DFT results

1. gallium nitride (GaN), H_{i}–F_{i} pair, net spin moment: 0 μB for charge +2, 1 μB for charge +1: DD-r2SCAN (remark: the same atoms are lower as another defect; it has rearranged away from the named sites) total mass-weighted distortion ΔQ (+2/+1) 7.80 amu^½ Å, maximum atomic displacement between charge states +2 and +1 1.00 angstrom
2. perovskite-type SrTiO3 in which calcium replaces 4 of the strontium atoms and zirconium replaces 4 of the titanium atoms in 8 formula units, SG P1, 1 SQS cell, unstressed: HSE06 on r2SCAN+rVV10 geometries (remark: not checked against measurements) computed energy band gap 4.3 eV